Simulation summary

When the reaction O-H* + HfCp2Cl2 → O-Hf(C5H5)Cl2* + CpH (HfCp2Cl2 = dichlorobis(cyclopentadienyl)hafnium) on hydroxylated monoclinic ZrO2(-111) with 4.5 bridging OH nm⁻² (supercell area 1.33 nm², p_gas = 10 Pa) is calculated with transition-state theory on ωB97M-V//r2SCAN+rVV10 (remark: r2SCAN+rVV10 missed its lab check on sticking probabilities; a higher saddle may lie on the way; a lower path may exist; includes a rearrangement of the surface; other bonds change too; with estimated vibrations), the Arrhenius activation energy of the reaction from the adsorbed state at 250 °C is 1.40 eV and the common logarithm of the forward reaction rate coefficient (per second, from the adsorbed state) at 250 °C is -1.1.
We ran rev-vdW-DF2 on adsorbed MoF6 on clean CoSi2(111) with a Si–Co–Si triple layer as the outermost layer (molecular adsorption, coverage 0.91 nm⁻²) (remark: partly dissociated, with a bond stretched by over 18%; distant slab atoms move, so it may depend on the cell's size; at best metastable, as a reacted form is lower in r2SCAN+rVV10) and found that its min. d(F–Si), adsorbate F to surface Si is 1.72 Å.
When an isolated slab with 6 metal-atom layers built from bulk P21/c Hf0.5Zr0.5O2 in the (010) orientation (Hf/Zr alternating plane by plane, after adsorption of 1 H2O per side per 27 Å² cell) is calculated with r2SCAN+rVV10 (remark: not checked against measurements; sensitive to the arrangement of H; the k-mesh can miss a band edge), the E_vac − E_CBM(bulk) at the surface with the higher vacuum level is 2.83 eV and the E_vac − E_CBM(bulk) at the face with the lower vacuum level is 2.60 eV.
When a C atom (in C5H5; bonded to H and 2 C, and to Si of the surface) of reacted MgCp2 (split into C5H5Mg (on O) and C5H5 (on Si)) on SiO2 (amorphous, dried, strained and exposed Si, free OH: 1.4/nm²) (adsorption density 0.69 nm⁻²) is calculated with r2SCAN ΔSCF on r2SCAN+rVV10 geometries (remark: not checked against measurements; one small patch, and a learned potential made the glass; the surface is metastable, as it has a lower form; other products may be lower), the C 1s binding energy shift relative to C bonded to H, 2 C and Mg in gas-phase MgCp2 is 0.34 eV, the initial-state part of the C 1s shift (relative to C bonded to H, 2 C and Mg in gaseous MgCp2) is 0.85 eV and the final-state (screening) part of the C 1s shift (relative to C bonded to H, 2 C and Mg in gaseous MgCp2) is -0.51 eV.
When the gas-phase RuF5···BH3 adduct formed prior to ligand exchange to RuHF4 and BH2F (total spin 3/2) is calculated with PBE0-D3(BJ)//ωB97X-D3(BJ) (remark: not checked against measurements), the ΔH_298 with respect to the isolated reactants is -68.3 kJ/mol.
When CH3C(C)(CH3)NH2* on Ni(111) is calculated with optB88-vdW//rev-vdW-DF2 (remark: the same calculation in rev-vdW-DF2 missed its lab check), the reaction energy to form it from the gases CH4, NH3 and H2 is 2.57 eV.
When the reaction HCHO* → HCO* + H* on Si-terminated tetragonal MoSi2(112) is calculated with optB88-vdW//rev-vdW-DF2 (remark: the same calculation in rev-vdW-DF2 missed its lab check), the activation barrier relative to the adsorbed reactant is 1.23 eV and the E_a,app (from the gas-phase reactant) is -0.59 eV.
When anatase TiO2 co-doped with 1 Ga and 1 Ta on Ti sites per 16 formula units (lowest-energy config. found, stress = 0, s.g. Pmm2) is calculated with DD-PBE0 on r2SCAN+rVV10 geometries (remark: not checked against measurements), the calculated E_gap is 3.63 eV.
When the product complex of the gas-phase ligand exchange Cu(dmap)2 + SiH2Cl2 → Cu(dmap)Cl + SiH2ClOCH(CH2N(CH3)2)(CH3) (doublet; dmap: 1-dimethylamino-2-propoxide) is calculated with PBE0-D3(BJ)//ωB97X-D3(BJ) (remark: not checked against measurements), the ΔH_298 with respect to the isolated reactants is -128.5 kJ/mol.
When an O atom (in CH3O3S; bonded to S; accepting an H bond from O; one of 2 alike) of the adsorbed product of the step OH* + MeSO3H → O3SMe* + H2O on hydroxyl-covered MgO(111) bearing 13.1 bridge-bonded OH per nm² (adsorption density 1.09 nm⁻²) is calculated with HSE06 ΔSCF on r2SCAN+rVV10 geometries (remark: not checked against measurements; the product may have lower forms), the O 1s BE shift (ref. S-bonded O in MeSO3H gas) is -3.28 eV.
We ran ωB97M-V/SMD//B3LYP-D4 with 12 explicit outer waters plus a DLPNO-CCSD(T) correction found without them on complex formation in water (HF + [WO3F(OH)]²⁻ → [WO2F2(OH)2]²⁻) (remark: not checked against measurements, and ωB97M-V/SMD's mean absolute error on binding constants is 1.8 log units; a structure keeps a stray imaginary mode) and found that its log K value for the reaction at 25 °C is 5.0.
We ran harmonic transition-state theory on optB88-vdW//rev-vdW-DF2 on the reaction AlH2Cl* → AlH2* + Cl* on Al-terminated Al3Ti(110) (remark: the same calculation in rev-vdW-DF2 missed its lab check on barriers) and found that its log10(k_1/s⁻¹), forward step, T = 200 °C is 9.6, its log10(k_1/s⁻¹), forward step, T = 300 °C is 10.2, its log10(k_1/s⁻¹), forward step, T = 400 °C is 10.6, its 300 °C reverse rate constant per site at unit coverages, log10(k/s⁻¹) is 12.3 and its log10 of the reaction probability per gas-surface collision at 300 °C is 0.0.
We ran HSE06-D3//r2SCAN+rVV10 on adsorbed CF2 on a hydroxylated wurtzite ZnO(10-10) slab with 3.0 terminal OH, 3.0 bridging OH and 3.0 H2O per square nanometre (molecular adsorption, coverage 0.75 nm⁻²) (remark: not checked against measurements; at best metastable, as a reacted form is lower in r2SCAN+rVV10; a bond of the surface opens) and found that its adsorption energy, negative when adsorption is favourable is -1.81 eV.
When Ni2TaAl [Fm-3m] is calculated with r2SCAN meta-GGA (remark: not checked against measurements; the lattice has imaginary phonons at 295 K in one or more functionals), the combined area of the spin-up and spin-down Fermi surfaces is 25.5 Å⁻², the average Fermi velocity is 4.32 ×10⁵ m/s and the density of states at the Fermi level is 0.502 states/(eV atom).
We ran rev-vdW-DF2 on SiCH3(ads) → CH3(ads) + Si(ads) on the Ru(0001) surface (remark: not checked against measurements) and found that its reaction energy relative to isolated adsorbed species, without coadsorbate interactions is 0.30 eV.
We ran ωB97X-D3(BJ) on gaseous AlOBr (name: bromooxoaluminium) and found that its E_ZPE is 0.117 eV.